DFT results

Compound, Symmetry, Case, Method, Result
indium aluminum antimonide In₂AlSb₃, #119, "(100) surface, d_slab = 9.1 Å", PET-OMat-S (machine-learned potential), E_surf 0.40 J/m^2
ZrCs₂PAs, #71, "(010) surface, d_slab = 8.0 Å", PBE, ⟨dNN⟩ 2.961 Å; slab thickness between the outermost nuclei 6.079 Å; smallest interatomic separation 2.524 Å